First-principles data

| Crystal | Case | Functional | Remark | log10 of the fractional coverage of physisorbed or chemisorbed intact molecules in equilibrium with the gas at 250 °C, not counting reactions |
|---|---|---|---|---|
| amorphous SiO$_2$ dried to 1.4 free OH per nm², with strained Si atoms exposed | Si3H8 adsorbed, lateral cell area 1.45 nm², under 10 Pa of gas | transition-state theory on HSE06-D3(BJ)//r²SCAN+rVV10 | not checked against measurements; one patch of a glass that a learned potential made; the slab has a lower form | -6.7 |